crystal, symmetry, system, method, remark, result
BaSr2Ti2O7, I4/mmm, -, DFT-HSE06, -, magnetic moment per atom 0.00 μ_B/atom
Nb₂In₄Al, "P4/mbm, No. 127", slab: large, DFT-r2SCAN, −0.51 eV on another face, energy of hydrogen adsorption with the regularized-restored SCAN (r²SCAN) functional -1.22 eV
Hf₈N₅, "P-4m2, No. 115", (001) surface plane, DFT-r2SCAN, -, E_surf 1.73 J/m^2
HfZr₃O₈, "P1, No. 1", -, "the study of doping limits (r²SCAN, against HSE06's band edges)", -, depth of the n-type pinning level below the bottom of the conduction band 0.03 eV; E_F − E_V at the p-type doping limit 1.03 eV
CsRh₄Al₂Si₂, "P4/mmm, No. 123", -, DFT-r2SCAN, -, magnetic moment per atom 0.00 μ_B/atom
TaRh₆Zn₅, "Cmmm, No. 65", -, DFT-r2SCAN, -, G 84 GPa; Young's modulus E 222 GPa
TbFeSi, "P4/nmm, No. 129", compare: mixture, DFT (LDA), 4f moments left out, highest LDA on-site magnetic moment 0.00 Bohr magnetons
Ba₆SrPtSn₈O₂₄, "Amm2, No. 38", -, r²SCANh, -, magnetic moment per atom 0.00 μ_B/atom
MgNi₂O₄, "Imma, No. 74", -, r²SCAN+U, -, density ρ 4.91 g/cm3; decomposition energy (negative if stable) 3 meV per atom
Pd₄Au₃Bi, "I4/mmm, No. 139", (118) surface plane, r²SCAN+rVV10, -, E_surf 1.29 J/m^2
HfNi₂Pt, "P4/mmm, No. 123", -, DFT-r2SCAN, -, magnetic moment per atom 0.00 μ_B/atom
RbCuZrS3, P21/m, -, DFT-r2SCAN, -, formation energy -1.48 eV/atom